Computed values

| Compound | Symmetry | System | Functional | Remark | Result |
|---|---|---|---|---|---|
| Ba2Ag2Sn | C2/c | (010) surface, 9.4 Å film | r²SCAN+D3(BJ) | - | work function 2.69 eV |
| Co1 Ga1 Mo4 Se8 | F-43m | - | PET-OMat-S (machine-learned potential) | - | formation energy -0.43 eV/atom |
| Ta2V2C3 | C2/m | (001) surface, 10.0 Å film | DFT (PBEsol) | - | work function 3.86 eV |
| LaScMn6Rh6P8 | P-6m2 | - | PET-OMat-S (machine-learned potential) | - | shear modulus (Hill average) 81.44 GPa; Young's modulus (Hill average) 202.3 GPa; elastic constant C11 231.1 GPa; elastic constant C12 72.16 GPa; elastic constant C13 86.00 GPa; elastic constant C33 225.7 GPa |
| Co4 Fe4 Ge1 Si3 | Pm | - | HSE06 hybrid DFT | - | calculated band gap 0.00 eV |
| Ca2 Sn1 Te3(010) surface | Immm | film thickness 9.5 Å | DFT (PBEsol) | - | ionization energy 4.48 eV |
| Co3 Ga1 Hf3 | Cmcm | Si substitutional on Ga, 1/6 substitution | WC | - | density of states within about 0.4 eV of the Fermi level 0.851 states/eV per atom |
| Ag1 Cu9 | Cmmm | - | r2SCAN meta-GGA | - | volume 12.1 Å³/atom |
| Ge4 Ir5 Sr2 | Fmmm | neutral missing Sr atom, simulation box of 33 atoms | r2SCAN meta-GGA | - | density of states within about 0.4 eV of the Fermi level 0.326 states/eV per atom |
| Al4 Co3 Cu1(110) surface | P4/mmm | film thickness 8.0 Å | BEEF-vdW | - | density of states within about 0.2 eV of the Fermi level 0.621 states/eV per atom |
| Ta2MoGa2 | P4/mbm | - | AM05 | doubtful: it includes the strain energy of another functional's geometry | formation energy -0.24 eV/atom |
| Mo2 Ta1 W5 | I4/mmm | neutral missing W atom (next to 8 W), simulation box of 32 atoms | r2SCAN meta-GGA | - | density of states within about 0.4 eV of the Fermi level 0.485 states/eV per atom |